Calculated properties

Formula, Symmetry, Method, Remark, Result
LiPd, "P-6m2, No. 187", r2SCAN + Boltzmann transport, this method missed its lab check, "a-axis phonon-limited resistivity at 673 K 5.43 μΩ cm; phonon-limited electrical resistivity along c at 673 K 22.8 μΩ cm; average electrical resistivity over crystal directions at 673 K, phonon scattering only 7.28 μΩ cm"
CrB-type VB, -, r2SCAN + Boltzmann transport, this method missed its lab check, "a-axis phonon-limited resistivity at 673 K 37.8 μΩ cm; phonon-limited electrical resistivity along b at 673 K 25.6 μΩ cm; phonon-limited electrical resistivity along c at 673 K 25.6 μΩ cm; average electrical resistivity over crystal directions at 673 K, phonon scattering only 28.7 μΩ cm"
Ti2InC, P63/mmc, PBEsol + Boltzmann transport, the same calculation in r2SCAN missed its lab check, "a-axis phonon-limited resistivity at 673 K 22.3 μΩ cm; phonon-limited electrical resistivity along c at 673 K 103 μΩ cm; average electrical resistivity over crystal directions at 673 K, phonon scattering only 30.1 μΩ cm"
SrCu2Si2, "I4/mmm, No. 139", r2SCAN + SOC + Boltzmann transport, the same calculation in r2SCAN missed its lab check, "a-axis phonon-limited resistivity at 673 K 28.4 μΩ cm; phonon-limited electrical resistivity along c at 673 K 19.0 μΩ cm; average electrical resistivity over crystal directions at 673 K, phonon scattering only 24.4 μΩ cm"